First-principles data

formula  symmetry  system  functional  remark  result
threefold-coordinated Ge atom bonded to two Ge and one O, close to the GeO$_2$/Ge(001) interface  -  0.9 Å into the Ge from interface 1, total charge -1, reaction: Ge-H + H in a bond of the channel → bare Ge + H2  HISS  one path at one site in one model; the bonds that change differ from those named; not checked against measurements  energy of the initial state relative to the neutral dangling bond alone, H2 in the gas and an electron at the conduction edge of Ge 0.23 eV; energy of the transition state relative to the neutral dangling bond alone, H2 in the gas and an electron at the conduction edge of Ge 1.27 eV; energy of the final state relative to the neutral dangling bond alone, H2 in the gas and an electron at the conduction edge of Ge -0.06 eV
insertion reaction RhCl(PF₃)₂ + SiH₂ → Rh(SiH₂Cl)(PF₃)₂ in the gas phase  -  -  ωB97X-D3(BJ)  -  Rh-Cl distance (reacting bond in the first reactant) 2.26 Å; Rh-Cl Mayer bond order (reacting bond in the first reactant) 0.86; Hirshfeld charge on the Rh in the first reactant 0.13 e
Ir(111), with a quarter layer of O in fcc hollows (2×2)  -  Ta atom (in C10H28N5Ta; bonded to 5 N, and to O of the surface) of reacted Ta(NMe2)5 (split into C10H28N5Ta (on Ir and O) and 2 × H (on Ir)), coverage 0.98 per nm²  RPBE ΔSCF on r²SCAN+rVV10 geometries  its lab check passed, but had no case like this; its calibration, in a metal, may not carry over; other products may be lower; less sure for a transition metal in a compound  core-level Ta 4f7/2 binding energy (from the Fermi level, calibrated to one measured line) 24.07 eV
amorphous InGaZnO$_4$ generated with a cooling rate of 3 K/ps  -  O atom (bonded to 2 In and 1 Ga at 1.82 to 2.20 Å), sample 7, generated by quenching, no defect introduced  HSE06 on r²SCAN geometries  such values missed their lab check; a learned potential made the glass  quadrupole coupling C_Q of ¹⁷O 5.59 MHz
decomposition of chemisorbed or physisorbed CH$_3$CCHCCH to surface-bound CH$_2$CCHCCH and H on Co/Si-terminated CoSi(100)  -  -  r²SCAN+rVV10//rev-vdW-DF2  the same calculation in rev-vdW-DF2 missed its lab check; the slab's lower magnetic state isn't used  activation barrier from the adsorbed reactant 0.93 eV
Si$_{32}$P$_4$O$_{74}$ supercell representing PSG with Si/P = 8  -  one Kr atom  r²SCAN+rVV10  not checked against measurements; the glass is a bond-switching model  solution energy at the lowest site (from the free gas, negative if bound, median over 5 cells) -0.26 eV; solution energy at the lowest site with zero-point energy (from the free gas, negative if bound, median over 5 cells) -0.25 eV
gaseous La(OH)3⁻  -  doublet, anion of: trihydroxolanthanum  ωB97X-D3(BJ)  -  Hirshfeld charge on the La atom 0.20 e; Hirshfeld charge on each hydroxo ligand -0.40 e; Hirshfeld spin population on the La atom 0.97; Hirshfeld spin population on each hydroxo ligand 0.01
(101) face of alpha-cristobalite SiO$_2$ carrying 4.9 hydroxyls per square nanometre as single silanols  -  C atom (in a molecule with no bond to the surface; bonded to O and 2 C; one of 2 alike) of intact adsorbed 2,2,6,6-tetramethyl-3,5-heptanedione (enol), adsorbed at an areal density of 0.61/nm²  r²SCAN on r²SCAN+rVV10 geometries  -  Bader charge of C (ground state) 0.44 e; Bader charge of C (with the core hole, counting its charge) -0.48 e; adsorbate's gain of Bader electrons with the core hole (which overstates the charge transfer) 0.06; range of the initial-state C 1s shifts over the like atoms (highest less lowest) 0.07 eV
gas-phase reaction Hf(NMe2)3(NiPr2) → HfH(NMe2)3 + iPrN=CMe2  -  -  PBE0-D3(BJ)  -  magnitude of the transition state's imaginary frequency 132 cm-1; C-H distance in the transition state (breaking bond) 2.018 Å; Hf-N distance in the transition state (breaking bond) 2.425 Å; Hf-H distance in the transition state (forming bond) 1.940 Å
bare Cu(111) slab  -  reaction RuCp2 → C10H9Ru* + H* (by C-H scission; RuCp2 = bis(cyclopentadienyl)ruthenium) at a full inhibitor layer of butanethiol (bound by BuSH → C4H9S* + ½ H2; 6.1 per nm²), surface cell area 1.48 nm²  optB88-vdW//r²SCAN+rVV10  not checked against measurements; a surface atom is drawn up, over an unknown barrier; from a constrained structure, not a true saddle  transition-state energy (relative to the separated reactants) 3.70 eV; activation barrier (from the adsorbed state) 4.23 eV; shift of the transition-state energy by the inhibitor (inhibited less uninhibited surface, each at its best site) 3.30 eV
amorphous Al2O3 between TiN(001) electrodes with 5.2 more O per nm²  -  Al atom (bonded to 3 O at 1.72 to 1.77 Å and 1 N at 1.88 Å; bonded to the added N; 2.6 Å into the amorphous Al2O3 from the electrode's outer plane) at interstitial N (1.0 Å outside the electrode's outer plane) in a stack  LAK ΔSCF on r²SCAN geometries  atoms' shifts narrowly missed their lab check; one small model of the interface; the stack has a lower, rebuilt form; includes a wider rearrangement of the stack; atoms move off their sites; the frozen core made Al's shifts 12% off in test molecules  core-level Al 2p binding-energy shift (relative to the same atom without the defect) -0.63 eV
SiH$_3$(NiPr$_2$) adsorbed on hydroxylated hexagonal La$_2$O$_3$(0001) with 10.0 OH per nm²  -  not dissociated, surface concentration 0.83E14 cm-2  r²SCAN+rVV10  one of several forms of this termination; the surface is metastable, as it has a lower form  net Bader charge on the adsorbate 0.03 e; vacuum level shift on adsorption 0.49 eV
gas-phase dissociative attachment (e + SnH(NH$_2$)$_2$ → NH$_2$ + SnH(NH$_2$)⁻)  -  -  ωB97M-V//ωB97X-D3(BJ)  not checked against measurements  thermochemical threshold energy at 0 K 1.08 eV
monoclinic ZrO2  P21/c  Ru on Zr's site, net spin 0 μB at charge -2 and 1 μB at charge -3  HISS  a lower electronic state was found; one charge is never the lowest (negative U); one vibration describes it poorly; from an extrapolated curve; such values missed their lab check  Huang Rhys factor (charge -3, from the geometry of charge -2) 84
bare TiN(100)  -  reaction [C2H6N]* + Ru(C6H6)(chd) → [C2H6N]Ru(C6H6)* + chd (Ru(C6H6)(chd) = (benzene)(1,3-cyclohexadiene)ruthenium) at a full inhibitor layer of bis(dimethylamino)dimethylsilane (bound by SiMe2(NMe2)2 → SiC4H12N* + C2H6N*; 1.1 per nm²), 1.78 nm² cell, gas at 10 Pa  transition-state theory on r²SCAN+rVV10  not checked against measurements; from a constrained structure, not a true saddle; its electronic state is in doubt; the true top may be higher; with estimated vibrations  log10 of the prefactor of the reaction from the adsorbed state in s⁻¹ (250 °C) 13.0; log10 of the rate constant of the reaction from the adsorbed state in s⁻¹ (250 °C) -12.6
amorphous In-Ga-Zn oxide (In:Ga:Zn = 2:1:2)  -  Zn atom (bonded to 4 O; 3.29 Å from the defect) at an O vacancy (charge +2; the missing O was bonded to 1 In and 2 Ga; nearest metals Ga at 2.6 Å, In at 2.7 Å, Ga at 2.8 Å, Zn at 3.3 Å and Ga at 3.3 Å)  HSE06 on r²SCAN geometries  such values missed their lab check; a learned potential made the glass; the sign means little, as η is near 1  quadrupole coupling C_Q of ⁶⁷Zn -20.2 MHz
amorphous indium gallium zinc oxide with an atomic ratio of In:Ga:Zn = 1:1:4  -  Zn atom (bonded to 4 O; 3.08 Å from the defect) at an O vacancy holding two H (charge 0; as two H on metals; the missing O was bonded to 4 Zn; nearest metals Zn at 1.9 Å, Zn at 2.0 Å, Zn at 2.1 Å, Zn at 2.1 Å and Zn at 3.7 Å)  HSE06 on r²SCAN geometries  such values missed their lab check; a learned potential made the glass; includes a lasting rearrangement of the glass  quadrupole coupling C_Q of ⁶⁷Zn 14.8 MHz
gallium zinc oxide (amorphous, 1 Ga per 2 Zn)  -  Ga atom (with a share of the trapped electrons; neighbours O at 1.90, 1.92 and 1.94 Å; nearest metal Ga at 2.55 Å; 2.93 Å from the defect) at interstitial H (charge -1; as a hydroxyl; nearest metals Zn at 2.5 Å, Zn at 2.7 Å, Zn at 2.8 Å, Ga at 2.9 Å and Ga at 3.0 Å)  LAK on r²SCAN geometries  such values missed their lab check; a learned potential made the glass; it may ionize in a larger cell; metals trap two of the electrons, and in HSE06 such forms are almost never as stable as charge +1  quadrupole coupling C_Q of ⁷¹Ga -17.6 MHz; field-gradient asymmetry η 0.48
NH$_3$* on Mo(321)  -  supercell area of 1.11 nm²  r²SCAN+rVV10//rev-vdW-DF2  -  mean adsorption energy per adsorbate (negative if bound) (0.9 per nm²) -1.30 eV; mean adsorption energy per adsorbate (negative if bound) (3.6 per nm²) -1.09 eV; mean adsorption energy per adsorbate (negative if bound) (5.4 per nm²) -0.97 eV; mean adsorption energy per adsorbate (negative if bound) (7.2 per nm²) -0.83 eV
free-standing (011) slab of polar orthorhombic (Pca21) Hf$_{0.5}$Zr$_{0.5}$O$_2$ with 4 cation layers  -  polar axis c, Hf and Zr in alternate planes, 1×2 cell, with 1 × (O²⁻ added on the positive face and O²⁻ taken off on the negative face) per 75 Å² cell, faces named by its polarization as cut  r²SCAN+rVV10  not checked against measurements; the film left that phase as it relaxed, and what it became depends on the search  mean cation Bader charge in cation layer 1 (counted from the polarization's positive face) 2.60 e; mean cation Bader charge in cation layer 2 (counted from the polarization's positive face) 2.62 e; mean cation Bader charge in cation layer 3 (counted from the polarization's positive face) 2.64 e; mean cation Bader charge in cation layer 4 (counted from the polarization's positive face) 2.59 e
CH$_3$Cl* -> CH$_3$* + Cl* on γ-TiAl(110) with Al termination  -  -  r²SCAN+rVV10//rev-vdW-DF2  not checked against measurements; the slab's lower magnetic state isn't used  reaction energy (each species adsorbed separately) -1.28 eV
otherwise hydrogen-terminated Si(110) surface  -  band of the Si-Cl stretch of Cl bonded to Si (mixed with the motion of the slab's own bonds; one mode per cell) at the reacting site after the step SiHCl3(g) → SiHCl2* + Cl* (at two bonded surface atoms (bare Si and bare Si)), 1.3 nm² surface cell  DFT (PBEsol)  not checked against measurements; the product may have lower forms  infrared intensity (per cell, field normal to the surface) 1.9 km/mol
monoclinic HfO2  P21/c  interstitial Fe, charge +1, spin 3/2, about Ci symmetry, nucleus: Hf with 7 O at 2.08 to 2.26 Å and 1 Fe at 2.48 Å, 2.48 Å from the atom with the most spin, mean of 2 alike  r²SCAN on HSE06 geometries  -  net spin on the atom (in its Voronoi cell) -0.049 electrons
isolated As⁰–Rh⁰ atom pair  -  state: lowest found, energy reference: free atoms  scalar-relativistic ωB97M-V  not checked against measurements  interaction energy (1.3 Å apart) 37.48 eV; interaction energy (1.4 Å apart) 21.71 eV; interaction energy (1.5 Å apart) 11.83 eV; interaction energy (1.6 Å apart) 5.669 eV; interaction energy (1.8 Å apart) -0.290 eV; interaction energy (2 Å apart) -1.977 eV